Computed values

According to MS1, LiBa4TaNb2O12 in I4/mmm (on the lattice of LiSr4TaNb2O12) has a computed energy gap of 2.90 eV.